Computed values

| crystal | symmetry | system | expt. | functional | remark | VBM depth below vacuum [eV] |
|---|---|---|---|---|---|---|
| NbOI2 | C2 | 2D slab, 2 layers thick | - | optB86b-vdW | - | 5.38 |
| Cs2CdF4 | I4/mmm | (001) surface, 22.3 Å film | - | vdW-DF-cx | - | 5.60 |
| AlSb | F-43m | (110) surface, 8.7 Å film | ionisation energy 5.22 eV (single crystal, (110) face, 2e+17 carriers per cm³, 300 K, p-type, photoemission threshold) | PBEsol | - | 4.90 |
| InGaS2 | - | sheet | - | r2SCAN | doubtful | 6.77 |
| InGa3Sb4(11-20) surface | R3m | slab thickness = 8.9 Å | - | LDA | - | 4.67 |
| Sc3InAlN5(010) surface | Cm | slab thickness = 4.5 Å | - | PBEsol | - | 4.08 |
| 2H-SiC(10-10) surface | P6_3mc | H-capped slab of thickness 10.7 Å | - | PBE | - | 4.94 |
| GaAlAs2 | Cm | (010) surface, 6.0 Å film | - | PBEsol | - | 5.41 |